First-principles data

crystal; space group; case; method; calculated band gap [eV]
Sc4GeTe4; C2/m; (110) surface, 11.3 Å film; HSE; 0.76
As1 Ni1 Sc2; Amm2, orthorhombic; (010) surface, 9.1 Å thick; HSE; 0.00